Computed values

| Crystal | Symmetry | System | Functional | Remark | Result |
|---|---|---|---|---|---|
| [InCl(OH)(H2O)4]⁺ cation in water | - | six-coordinate octahedral, total spin 0 | ωB97M-V/SMD//B3LYP-D4 with no outer waters | - | IAO charge on In 1.51 e; IAO-derived charge of ligand Cl -0.53 e; average H2O ligand charge (IAO) 0.16 e; partial charge on the hydroxide ligand from intrinsic atomic orbital analysis -0.62 e; net atomic charge of the most positive H from IAO population analysis 0.438 e |
| rhombohedral germanium telluride | - | point defect F_Te | r²SCAN+rVV10 with HSE06 band edges | spin-orbit coupling matters here, and is left out; this method missed its lab check | trap level E_t − E_v (+/-) 0.52 eV; trap depth E_c − E_t (+/-) 0.20 eV |
| amorphous Si3N4, surface groups: 4.3 NH2/nm² + 4.3 NH/nm² | - | reaction N-H* + HfCp2Cl2 → N-Hf(C5H5)2Cl* + HCl (HfCp2Cl2 = dichlorobis(cyclopentadienyl)hafnium), 1.16 nm² surface unit cell, gas-phase pressure of 10 Pa | transition-state theory on rev-vdW-DF2//r²SCAN+rVV10 | this method missed its lab check on sticking probabilities; its edge-sharing tetrahedra may be unusually reactive; one patch of a glass that a learned potential made; the adsorbed and transition states count from slightly different forms of the surface; the adsorbed by-product has given its proton to another atom; the slab has a lower form | log10 of net reaction events per site per second at 150 °C, disregarding competing reactions -3.9; log10 of net reaction events per site per second at 250 °C, disregarding competing reactions -3.3; log10 of net reaction events per site per second at 350 °C, disregarding competing reactions -3.0; log10 of net reaction events per site per second at 450 °C, disregarding competing reactions -2.9 |
| amorphous In-Ga-Zn oxide (In:Ga:Zn = 3:1:2) | - | Zn atom (bonded to 5 O; to 4 O without the defect; 3.53 Å from the defect) at interstitial H (charge -1; as a hydroxyl; nearest metals In at 2.4 Å, In at 2.5 Å, Ga at 2.6 Å, Zn at 2.7 Å and Zn at 2.8 Å) | r²SCAN | not checked against measurements; a learned potential made the glass; metals trap two of the electrons, and in HSE06 such forms are almost never as stable as charge +1; without the cell's charged background, about 0.2 eV higher per unit of positive charge; with the core hole its sign may differ | initial-state Zn 1s core-level shift (CLS) from the mean Zn binding energy in the defect-free film 0.04 eV; initial-state contribution to the Zn 1s binding energy shift, referenced to the same atom with no defect present -0.16 eV |
| bare TiN(100) | - | full inhibitor layer of dichlorodimethylsilane (bound by SiMe2Cl2 → SiC2H6Cl* + Cl*), 1.78 nm² cell, 1.7 molecules per nm² | r²SCAN+rVV10 | its electronic state is in doubt | mean silicon-nitrogen bond length to the surface 1.73 Å; mean chlorine-titanium bond length to the surface 2.67 Å; mean Bader charge of the largest adsorbed fragment of a molecule 0.77 e; change in the surface-normal dipole moment per cell compared with the uninhibited surface, positive if its positive end is on the vacuum side -0.93 e Å |
| 2H-aluminum nitride | - | point defect C_N, charge -1, atom: Al with 1 C at 1.89 Å and 3 N at 1.91 to 1.92 Å, 1.9 Å from the defect | HSE06 ΔSCF on r²SCAN geometries | such values missed their lab check, which had only other elements | change in aluminum 2p binding energy from its perfect-crystal value -1.30 eV |
| Al(N(CH3)3) adsorbed on Rh(111) precovered with 11.9 AlF per nm² | - | lateral cell area: 1.01 nm² | optB88-vdW//rev-vdW-DF2 | the same calculation in rev-vdW-DF2 missed its lab check on clean surfaces; the layer rearranges into a higher form than its reference, and a lower one may exist; the search may have missed a lower arrangement of the layer | formation energy ΔE_f with respect to solid aluminum and gaseous CH4, NH3 and H2 3.21 eV; adsorption energy relative to that on the clean surface (positive = destabilized) 3.45 eV |
| gas-phase EI fragmentation pathway CO(OH)2 + e⁻ → [HOCO]⁺ + OH + 2e⁻ | - | parent molecule: carbonic acid | CCSD(T)//ωB97X-D3(BJ) | - | thermochemical threshold E_th(0 K) 12.78 eV |
| (111)-oriented polar orthorhombic ZrO2 (space group Pca2_1) between short-circuited nitrogen-terminated WN(0001) electrodes | - | MFM stack with abrupt interfaces, single-domain FE of 6 cation layers, NiAs-type WN strained to the FE lattice, P counted from nonpolar cubic fluorite | r²SCAN+rVV10 | not checked against measurements; an electrode reconstructed | normalized out-of-plane polarization P/P_bulk in the middle of the film 53 % |
| amorphous SiO2 film surface with an areal OH density of 4.1/nm² | - | MoF6 adsorbed on a full inhibitor layer of (dimethylamino)trimethylsilane (bound by SiMe3(NMe2) + H* → SiC3H9* + C2H7N; 2.8 per nm²), less one molecule per cell,, 1.45 nm² surface unit cell, gas-phase pressure of 10 Pa | transition-state theory on r²SCAN+rVV10 | not checked against measurements; one patch of a glass that a learned potential made; the slab has a lower form; with estimated vibrations | log10 of the equilibrium fractional coverage by the intact molecule at 400 °C, ignoring reactions -9.2 |
| the reaction CH* → C* + H* on Al/Ir-terminated IrAl(110) | - | - | rev-vdW-DF2 | the surface itself rearranges | r(C···H) of the scissile bond in the transition structure 1.58 Å; imaginary frequency of the transition state (magnitude, rigid slab) 811 cm^-1; net Bader charge on the adsorbate in the activated complex -0.94 e; ZPVE correction to the forward barrier height -0.12 eV |
| copper (Cu) | Fm-3m | freestanding 0.72 nm (100) film, 4-atomic-layer slab, ordered Cl adsorption on the top side at a coverage of 7.8 × 10¹⁴ atoms/cm², conduction along [001] at 300 K | RPBE on rescaled r²SCAN geometries | not checked against measurements | ballistic conductance per unit width at E − E_F = -0.2 eV 6.87 G₀/nm; ballistic conductance per unit width at E − E_F = -0.1 eV 6.97 G₀/nm; ballistic conductance per unit width at E − E_F = +0.1 eV 5.57 G₀/nm; ballistic conductance per unit width at E − E_F = +0.2 eV 5.50 G₀/nm |
| interstitial molecular O2 in amorphous indium zinc oxide (In:Zn = 1:2) | - | site: beside a void, species at charge 0: triplet O2, metal bonds: In at 2.62 Å for one O, none for the other O | HISS | a learned potential made the glass; not checked against measurements, and a related check on crystals missed; one site in one model | trap depth E_c − E_t (0/2-) 0.96 eV; trap depth E_c − E_t (0/-) 1.16 eV; trap depth E_c − E_t (-/2-) 0.76 eV |
| SiH3⁻ formation from SiH3SiH by gas-phase DEA with loss of neutral SiH | - | - | CCSD(T)//ωB97X-D3(BJ) | not checked against measurements | thermochemical threshold E_th(0 K) 1.24 eV |
| gas-phase dissociative ionization e⁻ + RhCp(C2H4)(CO) → RhCp(C2H4) + CO⁺ + 2 e⁻ | - | - | B2GP-PLYP-D3(BJ)//ωB97X-D3(BJ) | not checked against measurements | thermochemical threshold E_th(0 K) 16.37 eV |
| the gas-phase dissociative electron attachment e⁻ + C6F14 → n-C3F7⁻ + n-C3F7 | - | parent molecule: perfluorohexane | r²SCAN-D4//ωB97X-D3(BJ) | not checked against measurements | thermochemical threshold E_th(0 K) 1.52 eV |